Compound, Case, Method, Remark, Result
amorphous Al2O3 with 7.2 OH per nm², "C atom (bonded to H, N and C; one of 2 alike) of intact adsorbed pyridine, coverage 0.90 per nm²", r2SCAN ΔSCF on r2SCAN+rVV10 geometries, "not checked against measurements; one small patch, and a learned potential made the glass; the surface is metastable, as it has a lower form; less sure, as electrons probably drifted into a level that the hole pulls down", "core-level C 1s binding-energy shift (relative to C bonded to H, N and C in gaseous pyridine) 0.24 eV; final-state (screening) part of the C 1s shift (relative to C bonded to H, N and C in gaseous pyridine) -0.99 eV"
bare monoclinic HfO2(-111), "C atom (bonded to H and 2 C; one of 5 alike) of intact adsorbed aniline, coverage 0.76 per nm²", PBEsol ΔSCF on r2SCAN+rVV10 geometries, not checked against measurements, "core-level C 1s binding-energy shift (relative to C bonded to H and 2 C in gaseous aniline, 1.39 and 1.40 Å from its heavy neighbours) 0.07 eV"
amorphous SiO2 with 4.1 OH per nm², "C atom (in a molecule with no bond to the surface; bonded to H, O and C) of intact adsorbed benzaldehyde, coverage 0.69 per nm²", HSE06 ΔSCF on r2SCAN+rVV10 geometries, "not checked against measurements; one small patch, and a learned potential made the glass; the surface is metastable, as it has a lower form; at best metastable, as a reacted form is lower", "core-level C 1s binding-energy shift (relative to C bonded to H, O and C in gaseous benzaldehyde) 0.20 eV"
bare Si(100) slab with p(2×2) dimer buckling, "C atom (in CH3; bonded to 3 H, and to Si of the surface) of reacted AlMeCl2 (split into AlCl2 (on Si) and CH3 (on Si)), adsorbed at a surface density of 0.85 × 10¹⁴ per cm²", r2SCAN ΔSCF on r2SCAN+rVV10 geometries, not checked against measurements; other products may be lower, core-level C 1s binding-energy shift (relative to C bonded to 3 H and Al in gaseous AlMeCl2) -1.52 eV; initial-state part of the C 1s shift (relative to C bonded to 3 H and Al in gaseous AlMeCl2) 0.46 eV; final-state (screening) part of the C 1s shift (relative to C bonded to 3 H and Al in gaseous AlMeCl2) -1.98 eV
bare Mo(110), "C atom (bonded to H, 2 C and Ru; one of 2 alike) of intact adsorbed RuCp2, coverage 0.89 per nm²", r2SCAN ΔSCF on r2SCAN+rVV10 geometries, "not checked against measurements; partly dissociated, with a bond stretched by over 18%", "core-level C 1s binding-energy shift (relative to C bonded to H, 2 C and Ru in gaseous RuCp2, after adding the adsorbate-free surface's work function) -1.27 eV; initial-state part of the C 1s shift (relative to C bonded to H, 2 C and Ru in gaseous RuCp2, after adding the adsorbate-free surface's work function) 1.03 eV; final-state (screening) part of the C 1s shift (relative to C bonded to H, 2 C and Ru in gaseous RuCp2, after adding the adsorbate-free surface's work function) -2.30 eV"
"Ru(0001), with a quarter layer of O in hcp hollows (2×2)", "C atom (in C2H6N; bonded to 3 H and N; C-N 1.46 Å) of the adsorbed product of the step Hf(NMe2)4 → Hf(NMe2)3* + NMe2*, coverage 0.99 per nm²", RPBE ΔSCF on r2SCAN+rVV10 geometries, not checked against measurements; the product may have lower forms, "core-level C 1s binding-energy shift (relative to C bonded to 3 H and N in gaseous Hf(NMe2)4, after adding the adsorbate-free surface's work function) -0.60 eV"
bare amorphous InGaZnO4, "C atom (in C9H17N2Zr; bonded to 3 H and N; one of 4 alike) of reacted ZrCp(NMe2)3 (split into C9H17N2Zr (on O and Zn) and C2H6N (on Ga)), coverage 0.86 per nm²", PBEsol ΔSCF on r2SCAN+rVV10 geometries, "not checked against measurements; one small patch, and a learned potential made the glass; other products may be lower", core-level C 1s binding-energy shift (relative to C bonded to 3 H and N in gaseous ZrCp(NMe2)3) 0.49 eV
Ir(111) surface with a 1/4 ML (2×2) oxygen overlayer in fcc hollow sites, "C atom (bonded to N and 2 C; C-N 1.36 Å, C-C 1.40 to 1.41 Å) of intact adsorbed benzotriazole, adsorbed at a surface density of 0.98 × 10¹⁴ per cm²", RPBE ΔSCF on r2SCAN+rVV10 geometries, not checked against measurements, "core-level C 1s binding-energy shift (relative to C bonded to N and 2 C in gaseous benzotriazole, 1.38, 1.40 and 1.41 Å from its heavy neighbours, after adding the adsorbate-free surface's work function) -0.29 eV"